Calculated properties

| Formula | Symmetry | Method | Result |
|---|---|---|---|
| Sn3Te2Se | P-3m1 | r²SCAN+rVV10 | imaginary part of the dielectric constant due to interband transitions at 0.5 eV 12; imaginary part of the dielectric constant due to interband transitions at 0.75 eV 23; imaginary part of the dielectric constant due to interband transitions at 1 eV 37; imaginary part of the dielectric constant due to interband transitions at 1.25 eV 50; imaginary part of the dielectric constant due to interband transitions at 1.5 eV 60; imaginary part of the dielectric constant due to interband transitions at 2 eV 49 |
| Zr2CuIn3 | Cm | r²SCAN | imaginary part of the dielectric constant due to interband transitions at 0.5 eV 52; imaginary part of the dielectric constant due to interband transitions at 0.75 eV 36; imaginary part of the dielectric constant due to interband transitions at 1 eV 30; imaginary part of the dielectric constant due to interband transitions at 1.25 eV 26; imaginary part of the dielectric constant due to interband transitions at 1.5 eV 21; imaginary part of the dielectric constant due to interband transitions at 2 eV 17 |
| Sc3HfRu4 | R-3m | r²SCAN | imaginary part of the dielectric constant due to interband transitions at 3 eV 13; imaginary part of the dielectric constant due to interband transitions at 5 eV 13 |
| LaIrPd2Al4 | R-3m | r²SCAN | imaginary part of the dielectric constant due to interband transitions at 3 eV 8.4; imaginary part of the dielectric constant due to interband transitions at 5 eV 7.8 |
| Ni2CuAl | I4/mmm | r²SCAN | imaginary part of the dielectric constant due to interband transitions at 0.5 eV 34; imaginary part of the dielectric constant due to interband transitions at 0.75 eV 25; imaginary part of the dielectric constant due to interband transitions at 1 eV 26; imaginary part of the dielectric constant due to interband transitions at 1.25 eV 25; imaginary part of the dielectric constant due to interband transitions at 1.5 eV 23; imaginary part of the dielectric constant due to interband transitions at 2 eV 14 |
| HfCr2 | Fd-3m | r²SCAN | imaginary part of the dielectric constant due to interband transitions at 3 eV 18; imaginary part of the dielectric constant due to interband transitions at 5 eV 8.7 |
| FeRh2Cu2 | R-3m | r²SCAN | imaginary part of the dielectric constant due to interband transitions at 0.5 eV 58; imaginary part of the dielectric constant due to interband transitions at 0.75 eV 46; imaginary part of the dielectric constant due to interband transitions at 1 eV 40; imaginary part of the dielectric constant due to interband transitions at 1.25 eV 38; imaginary part of the dielectric constant due to interband transitions at 1.5 eV 32; imaginary part of the dielectric constant due to interband transitions at 2 eV 28 |
| TiWNi6 | P-6m2 | r²SCAN | imaginary part of the dielectric constant due to interband transitions at 3 eV 25; imaginary part of the dielectric constant due to interband transitions at 5 eV 8.5 |
| YRh2Sn | Fm-3m | r²SCAN | imaginary part of the dielectric constant due to interband transitions at 3 eV 15; imaginary part of the dielectric constant due to interband transitions at 5 eV 10 |
| LaNi6Sn6 | Immm | r²SCAN | imaginary part of the dielectric constant due to interband transitions at 0.5 eV 63; imaginary part of the dielectric constant due to interband transitions at 0.75 eV 39; imaginary part of the dielectric constant due to interband transitions at 1 eV 38; imaginary part of the dielectric constant due to interband transitions at 1.25 eV 27; imaginary part of the dielectric constant due to interband transitions at 1.5 eV 21; imaginary part of the dielectric constant due to interband transitions at 2 eV 19 |
| Th2CoAu | P21/m | r²SCAN | imaginary part of the dielectric constant due to interband transitions at 0.5 eV 108; imaginary part of the dielectric constant due to interband transitions at 0.75 eV 60; imaginary part of the dielectric constant due to interband transitions at 1 eV 43; imaginary part of the dielectric constant due to interband transitions at 1.25 eV 33; imaginary part of the dielectric constant due to interband transitions at 1.5 eV 28; imaginary part of the dielectric constant due to interband transitions at 2 eV 24 |
| Sc6As2P3S | C2/m | r²SCAN | imaginary part of the dielectric constant due to interband transitions at 0.5 eV 1.1; imaginary part of the dielectric constant due to interband transitions at 0.75 eV 1.9; imaginary part of the dielectric constant due to interband transitions at 1 eV 3.9; imaginary part of the dielectric constant due to interband transitions at 1.25 eV 7.7; imaginary part of the dielectric constant due to interband transitions at 1.5 eV 9.3; imaginary part of the dielectric constant due to interband transitions at 2 eV 11 |